Calculated properties

| crystal | case | method | remark | energy change per molecule on reaction of the gas with the uncoated surface (negative if energy is released) [eV] |
|---|---|---|---|---|
| Si(110) with a full monolayer of atomic H in atop positions | ordered monolayer of the alkyne C20H38 (Si-H* + R-C≡CH → Si-CH=CHR*, R = octadecyl), 4.79 molecules per nm², 2 per cell | optB88-vdW on rev-vdW-DF2 geometries | not checked against measurements | -4.08 |